Simulation summary

compound, space group, case, method, remark, result, experiment
ditungsten boride, I4/mcm, -, GGA-PBEsol, -, ΔHf -0.30 eV per atom, formation enthalpy -87 kJ/mol (single crystal)
As₃BGa₃N, Cm, -, GGA-PBEsol, -, bulk modulus B0 84 GPa, -
WTiRuNi, Pmmm, -, r²SCAN, -, volumetric mass density 11.73 g/cc; mean nearest-neighbor separation 2.638 Å; length of lattice vector a 3.622 Å; b-axis length 3.837 Å; cell length c 3.986 Å; average Ti-site bond length (12 nearest neighbors) 2.699 Å, -
Na₂NbO₄Tl, I4̄2m, "-3% biaxial strain in the (001) plane, other dimensions held", r2SCAN+D3(BJ), -, calculated lowest direct bandgap 3.958 eV, -
BeHg3S4, I-42m, -, HSE06, -, calculated E_gap 1.39 eV, -
Cr₃Ti, Immm, -, r²SCAN, -, electronic DOS in a window of about ±0.2 eV centered on the Fermi energy 0.816 states/eV per atom; mean Fermi speed 3.440 10⁵ m/s, -
Al₂Mn, P4/mmm, on the lattice of MnGa2, r2SCAN+SOC, -, net spin moment 0.62 Bohr magnetons per atom, -
beryllium selenide, P4/nmm, -, r2SCAN+D3(BJ), -, minimum optical phonon frequency ω_min at the Γ point (imaginary modes negative) 138.2 cm⁻¹, -
gallium vanadate, Cmcm, -, HSE06, -, calculated E_gap 4.77 eV, -
tetragonal rutile vanadium dioxide, -, at 4.5 GPa, r²SCAN, -, net spin moment 0.33 Bohr magnetons per atom, -
Fe2CoPd, C2/m, -, EAM (force field), -, highest Γ-point phonon frequency of the simulation cell 270.1 cm⁻¹, -
SrCaSn2N4, P4mm, -, GGA-PBEsol, doubtful, hole eff. mass (directional harmonic avg.) 0.772 mₑ, -